When Zn₃SnTe₄ [I4̄2m, no. 121] is calculated with DFT (r2SCAN), the formation energy is -0.35 eV per atom.
We ran r2SCAN+D3(BJ) on ordered PdSe₁.₇₅S₀.₂₅ [P3m1, no. 156] and found that its formation energy is -0.32 eV per atom.